Computed values

At the PBEsol ΔSCF on r2SCAN+rVV10 geometries level, a surface O atom (bonded to H and 2 Sn; level with the adsorbate-free surface's top heavy atom) beside reacted HCOOH (split into CHO2 (on Sn) and H (on O)) on bare (110)-oriented surface of rutile-structured SnO2 (coverage 0.78 × 10¹⁴ cm⁻²) (remark: its lab check passed, but had no case like this; other products may be lower) shows an O 1s core-level binding energy (CLBE, from the surface's pre-adsorption vacuum level, aligned to one measured peak) of 538.56 eV and an O 1s BE shift from the substrate signal of 1.73 eV.
At the HSE06 ΔSCF on r2SCAN+rVV10 geometries level, a surface O atom (bonded to 3 Al, and to Ti of the adsorbate; 1.8 Å below the adsorbate-free surface's top heavy atom) beside intact adsorbed Ti(OiPr)4 on Al2O3 (amorphous, 7.2 surface OH per nm²) (coverage 0.45 × 10¹⁴ cm⁻²) (remark: its lab check passed, but had no case like this; one small patch, and a learned potential made the glass; the surface is metastable, as it has a lower form; a bond of the surface opens) shows an O 1s core-level binding energy (CLBE, from the surface's pre-adsorption vacuum level, aligned to one measured peak) of 536.32 eV and an O 1s BE shift from the substrate signal of 0.33 eV.
According to HSE06 ΔSCF on r2SCAN+rVV10 geometries, a surface O atom (bonded to Zn, and to Si of the adsorbate; accepting an H bond from O; 0.6 Å above the adsorbate-free surface's top heavy atom) beside reacted SiH4 (split into SiH3 (on O) and H (on Zn)) on hydroxyl-covered wurtzite-type ZnO(0001) bearing 5.6 bridge-bonded OH groups per square nanometer (coverage 0.92 × 10¹⁴ cm⁻²) (remark: its lab check passed, but had no case like this; the slab has an unscreened polarization field; the slab's own field lowers the top's lines by roughly 0.2 eV against the substrate's; other products may be lower) has an O 1s core-level binding energy (CLBE, from the surface's pre-adsorption vacuum level, aligned to one measured peak) of 533.37 eV and an O 1s BE shift from the substrate signal of 0.26 eV.
According to HSE06 ΔSCF on r2SCAN+rVV10 geometries, an O atom (in C12H28HfO4; bonded to C and Hf; O-C 1.41 Å, O-Hf 1.93 Å; one of 2 alike) of reacted Hf(OiPr)4 (split into C9H21HfO3 (on O) and C3H7O (on Si)) on amorphous SiO2 with 4.1 OH per nm² (coverage 0.34 per nm²) (remark: its lab check passed, but had no case like this; one small patch, and a learned potential made the glass; the surface is metastable, as it has a lower form; other products may be lower) has an O 1s core-level binding energy (CLBE, from the surface's pre-adsorption vacuum level, aligned to one measured peak) of 536.24 eV and an O 1s BE shift from the substrate signal of -1.93 eV.
According to r2SCAN ΔSCF on r2SCAN+rVV10 geometries, an O atom (bonded to C; O-C 1.14 Å; one of 3 alike) of intact adsorbed Mo(CO)6 on clean Pt(111) (coverage 0.94 × 10¹⁴ cm⁻²) (remark: its lab check passed, but had no case like this; at best metastable, as a reacted form is lower; a charge-transfer final state, so the main line may lie higher) has an O 1s BE (vs. EF, one-point calibration to experiment) of 532.35 eV.
At the r2SCAN ΔSCF on r2SCAN+rVV10 geometries level, a surface O atom (bonded to 2 Hf; level with the adsorbate-free surface's top heavy atom) beside intact adsorbed B2H6 on bare monoclinic HfO2(001) (coverage 0.95 per nm²) (remark: its lab check passed, but had no case like this; the surface is metastable, as it has a lower form; at best metastable, as a reacted form is lower; a bond of the surface opens) shows an O 1s core-level binding energy (CLBE, from the surface's pre-adsorption vacuum level, aligned to one measured peak) of 535.04 eV, an O 1s BE shift from the substrate signal of -1.00 eV, an O 1s XPS shift due to initial-state effects, measured from the substrate's own peak of -1.01 eV and a final-state contribution to the O 1s core-level shift relative to the substrate peak of 0.01 eV.
According to r2SCAN ΔSCF, an O atom (bonded to 3 Al at 1.81 to 1.84 Å; 4.4 Å into the amorphous Al2O3 from the electrode's outer plane) in a stack of Pt(111)/amorphous Al2O3/Pt(111) stack (remark: atoms' shifts narrowly missed their lab check; one small model of the interface; the oxide's binding energies are probably too high) has an O 1s core-electron binding energy (CEBE) from the Fermi level, with one-line calibration to experiment of 531.01 eV.
According to r2SCAN ΔSCF on r2SCAN+rVV10 geometries, an O atom (in C5H7CuO2; bonded to C and Cu, and to W of the surface) of the adsorbed product of the step Cu(acac)2 → Cu(acac)* + acac* on clean W(110) (coverage 0.88 × 10¹⁴ cm⁻²) (remark: its lab check passed, but had no case like this; the product may have lower forms) has an O 1s BE (vs. EF, one-point calibration to experiment) of 530.76 eV.
At the PBEsol ΔSCF on r2SCAN+rVV10 geometries level, a surface O atom (bonded to 3 In; accepting an H bond from N; 0.5 Å below the adsorbate-free surface's top heavy atom) beside reacted Hf(NMe2)4 (turned into C8H25HfN4 (with H from the slab, on In and O)) on surface-hydroxylated bixbyite-structured In2O3(111) bearing 3.4 bridge-bonded OH per nm² (coverage 0.56 × 10¹⁴ cm⁻²) (remark: its lab check passed, but had no case like this; other products may be lower) shows an O 1s core-level binding energy (CLBE, from the surface's pre-adsorption vacuum level, aligned to one measured peak) of 533.78 eV and an O 1s BE shift from the substrate signal of -0.27 eV.
At the PBEsol ΔSCF on r2SCAN+rVV10 geometries level, an O atom (bonded to Mo; accepting an H bond from N; one of 2 alike) of intact adsorbed MoO2Cl2 on AlN(10-10) with one NH2 adsorbed at each top-layer Al site and one H at each top-layer N site (coverage 1.08 × 10¹⁴ cm⁻²) (remark: its lab check passed, but had no case like this; less sure, as electrons probably drifted into a level that the hole pulls down) shows an O 1s core-level binding energy (CLBE, from the surface's pre-adsorption vacuum level, aligned to one measured peak) of 534.77 eV.
According to PBEsol ΔSCF on r2SCAN+rVV10 geometries, a surface O atom (bonded to 2 Ti, and to Ta of the adsorbate; 0.1 Å above the adsorbate-free surface's top heavy atom) beside intact adsorbed TaCl5 on pristine (101) facet of anatase TiO2 (coverage 0.86 × 10¹⁴ cm⁻²) (remark: its lab check passed, but had no case like this) has an O 1s core-level binding energy (CLBE, from the surface's pre-adsorption vacuum level, aligned to one measured peak) of 536.21 eV and an O 1s BE shift from the substrate signal of 0.54 eV.
At the r2SCAN ΔSCF on r2SCAN+rVV10 geometries level, an O atom (bonded to H and C; donating an H bond to O) of intact adsorbed EtCOOH on Ir(111) slab with a p(2×2) array of O adatoms in threefold fcc positions (¼ monolayer) (coverage 0.98 × 10¹⁴ cm⁻²) (remark: its lab check passed, but had no case like this; at best metastable, as a reacted form is lower) shows an O 1s BE (vs. EF, one-point calibration to experiment) of 533.15 eV.
According to RPBE ΔSCF on r2SCAN+rVV10 geometries, an O atom (in C4O4W; bonded to C; one of 4 alike) of the adsorbed product of the step W(CO)5* → W(CO)4* + CO* (earlier: W(CO)6 dissociates at its bond to CO) on clean Al(111) (coverage 0.91 × 10¹⁴ cm⁻²) (remark: its lab check passed, but had no case like this; the product may have lower forms; a charge-transfer final state, so the main line may lie higher) has an O 1s BE (vs. EF, one-point calibration to experiment) of 532.25 eV.
At the r2SCAN ΔSCF level, an O atom (bonded to 4 Hf at 2.14 to 2.25 Å; 3.6 Å from the defect's centre; 4.2 Å into the monoclinic HfO2(010) from the electrode's outer plane) at F on O's site (2.4 Å into the monoclinic HfO2(010) from the electrode's outer plane) in a stack of monoclinic HfO2(010) between Pt(111) electrodes (remark: atoms' shifts narrowly missed their lab check; one small model of the interface; the oxide's binding energies are probably too high) shows an O 1s core-electron binding energy (CEBE) from the Fermi level, with one-line calibration to experiment of 530.36 eV.
At the RPBE ΔSCF on r2SCAN+rVV10 geometries level, an O atom (bonded to C and Si) of intact adsorbed Si(OEt)4 on bare TiN (100) substrate (coverage 0.86 × 10¹⁴ cm⁻²) (remark: its lab check passed, but had no case like this; the hole is probably overscreened in this small cell) shows an O 1s BE (vs. EF, one-point calibration to experiment) of 532.99 eV.
According to PBEsol ΔSCF on r2SCAN+rVV10 geometries, a surface O atom (bonded to 4 Ga; 1.6 Å below the adsorbate-free surface's top heavy atom) beside reacted H2S (split into SH (on Ga) and H (on O)) on β-Ga2O3 (010) surface without adsorbates (coverage 0.73 × 10¹⁴ cm⁻²) (remark: its lab check passed, but had no case like this; the surface is metastable, as it has a lower form; other products may be lower) has an O 1s core-level binding energy (CLBE, from the surface's pre-adsorption vacuum level, aligned to one measured peak) of 536.90 eV and an O 1s BE shift from the substrate signal of 0.48 eV.